First-principles data

[LAK on r²SCAN geometries] a-InGaZnO4 obtained at a quenching rate of 3 K ps⁻¹, O atom (neighbours Ga at 1.84 Å (which has 4 O), Zn at 1.99 Å (4 O), Zn at 2.07 Å (5 O), Zn at 2.31 Å (5 O); 2.62 Å from the defect) at interstitial H (charge 0; as H on metal; nearest metals Zn at 1.7 Å, Ga at 2.1 Å, Ga at 2.6 Å, In at 2.9 Å and In at 3.3 Å) (remark: a learned potential made the glass; the structure isn't a minimum in HSE06; this form is never the stable one in HSE06): local s spin magnetization inside the PAW sphere = 0.004 electrons, α minus β p-electron population in the atom's PAW sphere = 0.088 electrons